{"compound": "β-Si3N4", "space_group": "P63/m", "system": "C on N's site next to Ge on Si's site, charge 0, spin 1/2, on the N site with 3 Si at a mean 1.73 Å, about Cs symmetry, nucleus: N with 3 Si at 1.73 Å, 2.85 Å from the atom with the most spin, mean of 2 alike", "method": "DFT-HSE06", "a_iso(¹⁴N) [MHz]": 2.58, "¹⁴N anisotropic hyperfine constant b (A∥ = a + 2b) [MHz]": 0.95, "e²Qq/h (¹⁴N) [MHz]": -2.28, "ηQ": 0.14, "Voronoi atomic spin population ρ [electrons]": 0.014, "local s-channel spin population (PAW-sphere projection) [electrons]": 0.001}
{"compound": "wurtzite GaN", "space_group": "P63mc", "system": "As on Ga's site, charge +1, spin 1/2, about C3v symmetry, nucleus: N with 4 Ga at 1.93 to 1.95 Å, 3.05 Å from the atom with the most spin, mean of 3 alike", "method": "DFT-HSE06", "remark": "this charge is never the stable one", "a_iso(¹⁴N) [MHz]": 5.06, "¹⁴N anisotropic hyperfine constant b (A∥ = a + 2b) [MHz]": 0.62, "e²Qq/h (¹⁴N) [MHz]": -0.16, "ηQ": 0.70, "Voronoi atomic spin population ρ [electrons]": 0.012, "local s-channel spin population (PAW-sphere projection) [electrons]": 0.002}
{"compound": "orthorhombic Si2N2O", "space_group": "Cmc2_1, no. 36", "system": "P at the Si position (P_Si), charge 0, spin 1/2, about C1 symmetry, nucleus: N with 2 Si at 1.71 Å and 1 P at 1.81 Å, 1.81 Å from the atom with the most spin", "method": "r2SCAN on HSE06 geometries", "remark": "this charge is never the stable one; in a test radical the isotropic part was over 25% off the all-electron value", "a_iso(¹⁴N) [MHz]": 84.3, "¹⁴N anisotropic hyperfine constant b (A∥ = a + 2b) [MHz]": 10.0}
{"compound": "wurtzite AlN", "space_group": "P63mc", "system": "O on N's site next to a vacancy of Al, charge 0, spin 1, about Cs symmetry, nucleus: N with 3 Al at 1.82 to 1.83 Å, 3.36 Å from the atom with the most spin", "method": "DFT-HSE06", "a_iso(¹⁴N) [MHz]": 10.1, "¹⁴N anisotropic hyperfine constant b (A∥ = a + 2b) [MHz]": 5.78, "e²Qq/h (¹⁴N) [MHz]": 1.40, "ηQ": 0.01, "Voronoi atomic spin population ρ [electrons]": 0.240, "local s-channel spin population (PAW-sphere projection) [electrons]": 0.010}